Computed values

Task: estimate the r²SCAN result for CaYRh2 intermetallic (space group P4/mmm).
Answer: absorption cross section per particle volume (C_abs/V) for a small sphere immersed in water, 400 to 700 nm 28 μm²/μm³ and absorption cross section per particle volume (C_abs/V) for a small sphere immersed in water, 700 to 1350 nm 5.6 μm²/μm³

Q: What does r²SCAN give for Pd3Pt2Au4 intermetallic (space group C2/m)?
A: The absorption cross section per particle volume (C_abs/V) for a small sphere immersed in water, 400 to 700 nm is 18 μm²/μm³ and the absorption cross section per particle volume (C_abs/V) for a small sphere immersed in water, 700 to 1350 nm is 3.8 μm²/μm³.

Q: What does r²SCAN give for Cu4Au3Ga2 intermetallic (space group C2/m)?
A: The absorption cross section per particle volume (C_abs/V) for a small sphere immersed in water, 400 to 700 nm is 20 μm²/μm³ and the absorption cross section per particle volume (C_abs/V) for a small sphere immersed in water, 700 to 1350 nm is 2.5 μm²/μm³.

Q: What does r²SCAN give for Sc3ZnN (scandium zinc nitride) (space group Imma)?
A: The absorption cross section per particle volume (C_abs/V) for a small sphere immersed in water, 400 to 700 nm is 15 μm²/μm³ and the absorption cross section per particle volume (C_abs/V) for a small sphere immersed in water, 700 to 1350 nm is 5.0 μm²/μm³.

Task: estimate the r²SCAN result for BaPdAl3 (space group Cmcm).
Answer: absorption cross section per particle volume (C_abs/V) for a small sphere immersed in water, 400 to 700 nm 22 μm²/μm³ and absorption cross section per particle volume (C_abs/V) for a small sphere immersed in water, 700 to 1350 nm 5.3 μm²/μm³

Task: estimate the r²SCAN result for YPdAl4Ge2 (yttrium palladium aluminum germanide) (space group R-3m).
Answer: absorption cross section per particle volume (C_abs/V) for a small sphere immersed in water, 400 to 700 nm 11 μm²/μm³ and absorption cross section per particle volume (C_abs/V) for a small sphere immersed in water, 700 to 1350 nm 5.5 μm²/μm³

Task: estimate the r²SCAN result for NdMn12 (space group I-4m2).
Answer: absorption cross section per particle volume (C_abs/V) for a small sphere immersed in water, 400 to 700 nm 15 μm²/μm³ and absorption cross section per particle volume (C_abs/V) for a small sphere immersed in water, 700 to 1350 nm 4.8 μm²/μm³

Task: estimate the r²SCAN result for La3Pd7Ge4 (lanthanum palladium germanide) (space group C2/m).
Answer: absorption cross section per particle volume (C_abs/V) for a small sphere immersed in water, 400 to 700 nm 16 μm²/μm³ and absorption cross section per particle volume (C_abs/V) for a small sphere immersed in water, 700 to 1350 nm 6.4 μm²/μm³

Q: What does r²SCAN give for TiCuGeAs (space group P4/nmm)?
A: The absorption cross section per particle volume (C_abs/V) for a small sphere immersed in water, 400 to 700 nm is 11 μm²/μm³ and the absorption cross section per particle volume (C_abs/V) for a small sphere immersed in water, 700 to 1350 nm is 4.3 μm²/μm³.

Task: estimate the r²SCAN result for SrCu5Zn7 intermetallic (space group Imm2).
Answer: absorption cross section per particle volume (C_abs/V) for a small sphere immersed in water, 400 to 700 nm 19 μm²/μm³ and absorption cross section per particle volume (C_abs/V) for a small sphere immersed in water, 700 to 1350 nm 2.3 μm²/μm³

Task: estimate the r²SCAN result for Hf2ZrAl intermetallic (space group P4/mmm).
Answer: absorption cross section per particle volume (C_abs/V) for a small sphere immersed in water, 400 to 700 nm 13 μm²/μm³ and absorption cross section per particle volume (C_abs/V) for a small sphere immersed in water, 700 to 1350 nm 4.2 μm²/μm³

Q: What does r²SCAN give for HfCo2Ir intermetallic (space group P4/mmm)?
A: The absorption cross section per particle volume (C_abs/V) for a small sphere immersed in water, 400 to 700 nm is 8.4 μm²/μm³ and the absorption cross section per particle volume (C_abs/V) for a small sphere immersed in water, 700 to 1350 nm is 3.5 μm²/μm³.

Q: What does r²SCAN give for Sc2Ni3Al intermetallic (space group P63/mmc)?
A: The absorption cross section per particle volume (C_abs/V) for a small sphere immersed in water, 400 to 700 nm is 18 μm²/μm³ and the absorption cross section per particle volume (C_abs/V) for a small sphere immersed in water, 700 to 1350 nm is 4.5 μm²/μm³.

Task: estimate the r²SCAN result for BaMg2ZnIn intermetallic (space group I4mm).
Answer: absorption cross section per particle volume (C_abs/V) for a small sphere immersed in water, 400 to 700 nm 23 μm²/μm³ and absorption cross section per particle volume (C_abs/V) for a small sphere immersed in water, 700 to 1350 nm 5.9 μm²/μm³

Q: What does r²SCAN give for HfNb2Sn (space group P4/mmm)?
A: The absorption cross section per particle volume (C_abs/V) for a small sphere immersed in water, 400 to 700 nm is 12 μm²/μm³ and the absorption cross section per particle volume (C_abs/V) for a small sphere immersed in water, 700 to 1350 nm is 4.3 μm²/μm³.

Q: What does r²SCAN give for CaNi4Cu intermetallic (space group F-43m)?
A: The absorption cross section per particle volume (C_abs/V) for a small sphere immersed in water, 400 to 700 nm is 18 μm²/μm³ and the absorption cross section per particle volume (C_abs/V) for a small sphere immersed in water, 700 to 1350 nm is 4.8 μm²/μm³.